a (100)-oriented rock-salt ScN surface was studied in r2SCAN, where its surface energy σ equals 1.36 J/m^2.